## CH2CH2OH adsorbed on Ru(0001) precovered with 2.9 tmm per nm², 1.02 nm² cell, tmm: trimethylenemethane
optB88-vdW//rev-vdW-DF2 results
remark: the same calculation in rev-vdW-DF2 missed its lab check on clean surfaces
E_f [CH₄(g)/H₂O(g)/H₂(g) reference]: 2.27 eV
change in adsorption energy relative to the clean surface (positive = weaker binding): 1.05 eV